Computed values

| Crystal | Symmetry | System | Method | Remark | Substitution energy [eV] |
|---|---|---|---|---|---|
| monoclinic Bi1 La1 Na2 Te4 | #10 | point defect Zr(La), substitution level 1/4 | optPBE-vdW | doubtful: it includes the strain energy of another functional's geometry | 2.4 |
| cubic B1 Rh6 Ti2 | #225 | point defect Nb(Ti), substitution level 1/8 | LDA | doubtful: it includes the strain energy of another functional's geometry | 0.6 |
| tetragonal Ag1 Pd5 Y2 | #139 | point defect Cu(Ag), substitution level 1/4 | rev-vdW-DF2 | doubtful: it includes the strain energy of another functional's geometry | 0.0 |
| rhombohedral B2 O6 Pt1 Sr1 | #148 | point defect In(B), substitution level 1/8 | WC | doubtful: it includes the strain energy of another functional's geometry | 4.2 |
| wurtzite-stannite Cu2HgGeS4 | Pmn21 | In substituting for Ge, 1 in 4 | PET-OMAD-S (machine-learned potential) | - | -0.1 |
| Hf5S4Se6 | P-1 | Te substituting for S (site 2 of 2), 1 in 8 | r2SCAN+D3(BJ) | - | 1.5 |
| trigonal Mg2 Pd2 Sc1 | #164 | point defect Zn(Mg), substitution level 1/12 | HSE06 | - | 0.2 |
| orthorhombic Ag3 Sn1 Sr2 Zn4 | #21 | point defect Ni(Zn) (site 1 of 3), substitution level 1/12 | MACE-MPA-0 (machine-learned potential) | - | 0.8 |
| tetragonal Pd3 Te4 | #141 | point defect Ni(Pd) (4-fold site), substitution level 1/12 | PBEsol | - | 0.4 |
| A15 Mo3Pt | - | point defect Ni(Mo), substitution level 1/24 | optPBE-vdW | - | 0.3 |
| trigonal In5 Pt1 Y3 | #157 | point defect Zn(In) (9-fold site), substitution level 1/15 | PET-OMat-S (machine-learned potential) | - | 0.1 |
| hexagonal C1 Sc1 Sn1 Zr1 | #187 | point defect P(C), substitution level 1/8 | LDA | doubtful: it includes the strain energy of another functional's geometry | -0.6 |